DFT results

Within r2SCAN, Th$_4$N$_2$Bi$_2$SO (space group C222, no. 21) is found to have a S-wave velocity of the polycrystalline material of 1.758 km/s and a θ$_D$ from elastic constants of 205.2 K.
Sb substituting for Zn in AgZnBi (space group C2/m) (1 in 8) was studied in AM05, where its density of states within about 0.4 eV of the Fermi energy equals 0.300 states/eV per atom.
The (11$\bar{2}$0) facet of TiV$_3$C$_2$P$_2$ (space group P3m1, no. 156) (film thickness 7.6 Å) was studied in PBEsol, where its density of states within about 0.2 eV of the Fermi energy equals 0.670 states/eV per atom.
Within LDA, P$_{Se}$ in a sheet of HfPtS$_3$Se (x_P = 25%) is found to have a total magnetic moment per cell of 1 μB and a highest spin magnetic moment among all atomic sites of 0.270 μB.
Within PBEsol, Zr$_{Hf}$ in MgHfPt$_2$Bi$_2$ (space group Fdd2, no. 43) (1 in every 4 substituted) is found to have a density of states within about 0.4 eV of the Fermi energy of 0.146 states/eV per atom.
ScAg$_2$Zn (space group P4mm, no. 99) was studied in HSE06, where its calculated band-gap energy equals 0.00 eV.
Ni$_2$Cu$_4$SnSb$_7$ (space group Pm, no. 6) was studied in PET-OMat-S (machine-learned potential), where its E$_{form}$ equals 0.00 eV per atom.
ZrRuSb (space group F-43m) was studied in r2SCAN, where its density of states within about 0.4 eV of the Fermi energy equals 1.080 states/eV per atom.
Within r2SCAN, the (010) surface of Sc2FeSi2 (space group C2/m) (7.9 Å film) is found to have an average nearest-neighbor distance of 2.483 Å, a film thickness measured between the outermost atomic centers of 6.198 Å and a min. internuclear distance of 2.309 Å.
The (10-10) surface of HfZr2 (space group P6/mmm) (12.9 Å film) was studied in HSE06 (remark: doubtful: it includes the strain energy of another functional's geometry), where its surface formation energy equals 2.17 J/m2.
Within PBEsol, the (1 0 0) facet of PdAg$_5$ (space group Cmmm, no. 65) (film thickness 4.0 Å) (remark: doubtful) is found to have a density of states within about 0.2 eV of the Fermi energy of 0.316 states/eV per atom.
Within PBEsol, Mn substituting for Fe in Sr2FeNiO6 (space group Fm-3m) (1 in 4) (remark: doubtful) is found to have a spin polarisation near the Fermi level of -2.51 % and a total magnetic moment per cell of 14.75 μB.
Within r2SCAN, TiTaNb$_2$C$_3$ (space group R3m, no. 160) is found to have an a-axis lattice constant of 3.120 Å and a c-axis lattice parameter of 30.23 Å.
Within r2SCAN, Ga substituting for Co in L12 TaCo3 (space group Pm-3m) (1 in 24) is found to have a density of states within about 0.4 eV of the Fermi energy of 0.766 states/eV per atom.
The (0 1 0) facet of UCoGe (space group Pnma, no. 62) (film thickness 8.7 Å) was studied in BEEF-vdW, where its calculated band-gap energy equals 0.00 eV. Experimentally, bulk UCoGe (Pnma) has a band gap of 0 eV (a metal, no gap).
Within HISS, the (0 0 1) facet of Pb$_2$CdTe$_3$ (space group Immm, no. 71) (film thickness 13.2 Å) is found to have an ionization potential (IP) of 4.96 eV.
The (1 0 0) facet of Nb$_4$Pt (space group C2/m, no. 12) (film thickness 13.2 Å) was studied in r2SCAN, where its electron work function equals 3.59 eV.
Rb$_2$PdF$_3$Cl (space group Amm2, no. 38) was studied in r2SCAN (remark: doubtful), where its electron band mass equals 2.11 m_e.
The (1 1 0) facet of RuPt (space group P4/mmm, no. 123) (film thickness 9.5 Å) was studied in PBEsol, where its surface formation energy equals 2.78 J/m2.
Within LDA, the (1 0 0) facet of Sc$_5$GeTe$_5$ (space group C2/m, no. 12) (film thickness 18.1 Å) (remark: doubtful: it includes the strain energy of another functional's geometry) is found to have a surface formation energy of 1.13 J/m2.
Sn$_{Zr}$ (q = 0) in Hf$_2$Zr$_2$SnS$_{10}$ (space group P$\bar{1}$, no. 2) (30-atom cell, chemical potentials of the pure elements) was studied in PET-MAD-S 1.6+D3(BJ) (machine-learned potential), where its defect formation enthalpy ΔH$_f$ equals 4.02 eV.
Au$_{Ag}$ (14-fold site) in LaAg$_8$Cu$_4$ (space group C2/m, no. 12) (1 in every 16 substituted) was studied in vdW-DF-C09, where its density of states within about 0.4 eV of the Fermi energy equals 0.352 states/eV per atom.
Within HSE06, S$_{O}$ (3-fold site) in fergusonite yttrium niobate (space group C2/c, no. 15) (1 in every 16 substituted) is found to have an a-axis lattice constant of 7.188 Å, a lattice constant b of 11.23 Å, a c-axis lattice parameter of 5.140 Å, an average distance from the dopant atom to the nearest neighboring atom of 2.333 Å and a change in average atomic volume of 4.871 %.
Within PBEsol, Sb$_{Sn}$ (site 2 of 3) in AuCu$_5$Sn$_6$ (space group P$\bar{3}$m1, no. 164) (x_Sb = 5.56%) is found to have a density of states within about 0.4 eV of the Fermi energy of 0.324 states/eV per atom.
Co$_4$Pd$_8$NiPt$_3$ (space group R3m, no. 160) was studied in PET-OMat-S (machine-learned potential), where its E$_{form}$ equals -0.03 eV per atom.
Within optB88-vdW, In$_{Mg}$ in Mg$_2$YPd$_5$ (space group I4/mmm, no. 139) (1 in every 8 substituted) is found to have a density of states within about 0.4 eV of the Fermi energy of 0.341 states/eV per atom.
Within r2SCAN, a (010)-cut slab of Pd$_8$AgZn$_2$ (slab thickness of about 10 Å, indexed in the ordered cell, Pd atoms nearest the surface replaced with Au) is found to have an electron work function of 5.01 eV.
Within AFQMC, Mg$_2$SeBr$_2$ (space group C2/m, no. 12) is found to have an E$_{coh}$ of 3.362 eV per atom.
Within PET-OMat-S (machine-learned potential), the (0 1 0) facet of Sr$_2$AuCu (space group P2$_1$/m, no. 11) (film thickness 8.9 Å) is found to have a surface formation energy of 0.51 J/m2.
Within LDA, the (0 0 1) facet of In$_2$BiTe (space group Cmcm, no. 63) (film thickness 15.3 Å) is found to have an electron work function of 4.61 eV.
Within HSE06, monoclinic WO3 (space group P21/c) is found to have a calculated max. energy gap near E$_F$ of 2.673 eV and a calculated occupied-unoccupied gap of 2.673 eV. In experiments on it, the band gap is 2.8 eV (monoclinic).
ZrAuIn (space group P-62m) was studied in PET-OMat-S (machine-learned potential), where its shear modulus (VRH average) equals 44.14 GPa, its VRH Young's modulus equals 116.9 GPa, its elastic tensor component C$_{11}$ equals 166.5 GPa, its elastic tensor component C$_{12}$ equals 67.71 GPa, its elastic tensor component C$_{13}$ equals 99.06 GPa and its elastic tensor component C$_{33}$ equals 134.5 GPa.